Simulation summary

(10-14) FeCl<sub>2</sub> surface, reaction Fe* + 2 Cl* + 2 NH3(g) → Fe vacancy + FeCl2(NH3)2(g) at a top Fe atom (originally bonded to 5 Cl), 1.50 nm² surface cell by RPBE//r2SCAN+rVV10 (remark: not checked against measurements; includes a rearrangement of the surface; its electronic state is in doubt; the vacancy's form may be peculiar to r2SCAN+rVV10) → overall energy of reaction per atom etched -1.26 eV
hexagonal La2O3 [P-3m1], Hf on La's site next to Hf on La's site, charge +2, on the O site with 4 La at 2.37 to 2.45 Å by DFT-r2SCAN (remark: such values missed their lab check, which had only other elements) → initial-state La 3d core-level binding-energy shift relative to the perfect crystal (single atom 5.6 Å from the defect center, lower value of the 2 inequivalent sites at that distance) 0.15 eV, initial-state La 3d core-level shift (CLS, binding-energy scale) from pristine bulk for one atom in the shell 5.6 Å from the defect center, higher in value of the shell's 2 site classes 0.23 eV
perovskite polymorph of KTaO<sub>3</sub>, (111) epitaxial film at a biaxial misfit strain of -2%, R-3m phase by r2SCAN+rVV10 (remark: not checked against measurements) → strain energy E<sub>strain</sub> relative to the zero-stress cell 62.7 meV per formula unit, mean in-plane stress σ<sub>∥</sub> (tension positive) -8.1 GPa
Ru(0001)-(2×2) with 0.25 ML of O in hcp sites, N atom (in C8H20N2Si; bonded to H, C and Si, and to Ru of the surface) of reacted SiH2(NHtBu)2 (split into C8H20N2Si (on O and Ru) and 2 × H (on Ru)), θ = 0.57 nm⁻² by RPBE ΔSCF on r2SCAN+rVV10 geometries (remark: not checked against measurements; other products may be lower) → core-level N 1s binding-energy shift (relative to N bonded to H, C and Si in gaseous SiH2(NHtBu)2, after adding the adsorbate-free surface's work function) -0.13 eV
Si2N2O [Cmc21], B on Si's site next to a vacancy of O, in its lowest form at each charge by DFT-HSE06 (remark: not checked against measurements) → algebraically smallest eigenvalue of P<sub>ij</sub>, the elastic dipole tensor, in the -1 charge state with E<sub>F</sub> at the valence-band edge (positive if the crystal expands) -5.9 eV, second-largest principal value of the elastic dipole tensor P<sub>ij</sub> at q = -1 with the Fermi level at the valence band edge (positive sign for expansion) -4.7 eV, largest elastic dipole eigenvalue at charge -1, Fermi energy at the valence-band maximum (positive if the lattice expands) 2.8 eV
the reaction AlH2(acac)* → AlH(acac)* + H* on Al/Cu-terminated θ-CuAl2(101), acac: acetylacetonate by harmonic transition-state theory on r2SCAN+rVV10//rev-vdW-DF2 (remark: the same calculation in rev-vdW-DF2 missed its lab check on barriers; the surface itself rearranges) → 200 °C forward rate constant, log10(k/s⁻¹) 11.8, 300 °C forward rate constant, log10(k/s⁻¹) 12.0, 400 °C forward rate constant, log10(k/s⁻¹) 12.1, log10 of the backward rate constant in site⁻¹ s⁻¹ at 300 °C and unit coverages 8.8, log10 of the reactive sticking coefficient at 300 °C 0.0
pre-reaction complex for the gas-phase abstraction reaction Ta(CH<sub>3</sub>)<sub>3</sub>Cl<sub>2</sub> + CH<sub>3</sub> → Ta(CH<sub>2</sub>)(CH<sub>3</sub>)<sub>2</sub>Cl<sub>2</sub> + CH<sub>4</sub>, in the doublet electronic state by ωB97X-D3(BJ) → C-H internuclear distance for the bond broken in going from reactants to products 1.10 Å, C-H MBO (bond broken on reaction) 0.95, separation of the carbon and hydrogen atoms between which the reaction forms a bond 2.91 Å, Mayer bond order of the new C–H bond made by the reaction 0.00
diamond cubic Si [Fd-3m], Au on Si's site next to N on Si's site, net spin 1 μB at charge +1 and 2 μB at charge 0 by DFT-HSE06 (remark: the spin is unsure; from an extrapolated curve; such barriers missed their lab check, and real ones can be far lower) → classical electron capture barrier at charge +1 from the configuration coordinate diagram 1.81 eV, E<sub>b</sub>,p (classical, CC diagram, q = 0 before capture) 0.02 eV
clean (001) surface of anatase TiO<sub>2</sub> with 3.1 O nm⁻² exchanged for F at a ratio of 2 F per O, 1.28 nm² surface cell by r2SCAN+rVV10 (remark: the starting surface has a lower form) → VBM of the upper half of the slab vs. vacuum -8.89 eV, CBM of the slab's upper half vs. vacuum -6.06 eV
gas-phase ligand exchange Ir(acac)(cod) + AlI3 → Ir(cod)I + Al(acac)I2, acac: acetylacetonate, cod: 1,5-cyclooctadiene by r2SCAN-D4//ωB97X-D3(BJ) (remark: not checked against measurements) → heat of reaction ΔH at 298 K -93.8 kJ/mol
4H-SiC(000-1) surface terminated by one H on every topmost C atom, etch step (*Si)3CH + O(g) → (*Si)3C• + OH(g) (O• taking H), 0.98 nm² surface cell by HSE06-D3(BJ)//r2SCAN+rVV10 (remark: not checked against measurements; its electronic state is in doubt; on the hexagonally stacked one of this polytype's two terraces) → energy change from the separated reactants to the products as adsorbed, desorption not included -0.45 eV, energy of the desorbed gaseous product relative to its adsorbed state 0.31 eV
In at the Σ19 (116)[1-10] STGB in bcc Mo, solute swapped for a Mo atom 3.1 Å from the plane of the boundary, one per 0.61 nm² of boundary area by DFT-r2SCAN (remark: this method missed its lab check) → segregation energy ΔE<sub>seg</sub> from a bulk Mo substitutional site (negative if bound) -0.84 eV
Mo(CO)6 adsorbed on hydroxylated β-Ga2O3(010), with 5.8 terminal OH and 5.8 bridging OH per nm², coverage 0.73 per nm², intact by RPBE-D3//r2SCAN+rVV10 (remark: not checked against measurements) → adsorbate binding energy E<sub>b</sub> (more negative = stronger binding) -0.60 eV
Ir(acac)3* → Ir(CH<sub>3</sub>C(O)CC(CH<sub>3</sub>)O)(acac)2* + H* on CH<sub>3</sub>-modified Ir(111) (CH<sub>3</sub> coverage 3.7 nm⁻²), 1.61 nm² cell, acac: acetylacetonate by harmonic transition-state theory on rev-vdW-DF2 (remark: this method missed its lab check on clean surfaces' barriers; any barrier to entering the layer is left out; may be too fast, as any rise to the separated fragments isn't counted) → log10 γ (reaction probability per gas-phase collision with the surface, no blocking by the layer, 300 °C) -0.1
P42/nmc Hf<sub>0.5</sub>Zr<sub>0.5</sub>O<sub>2</sub> containing 6.25 cation% La, 6.25 cation% Y and compensating vacancies on 3.12% of O sites, zero pressure, one Hf<sub>14</sub>Zr<sub>14</sub>La<sub>2</sub>Y<sub>2</sub>O<sub>62</sub> SQS by r2SCAN+rVV10 (remark: not checked against measurements) → average high-frequency dielectric constant ε<sub>∞</sub> 4.83
Al2Sc [Fd-3m] by RPBE on rescaled r2SCAN geometries (remark: not checked against measurements) → bulk ballistic conductance per unit area along [110] at 300 K 0.533 ×10¹⁵ S/m²